We ran PBEsol on CuIn2AsS2 in #119 and found that its formation energy is -0.38 eV per atom.
We ran mTASK on CsBrCl2 in R-3m and found that its calculated band gap is 3.79 eV.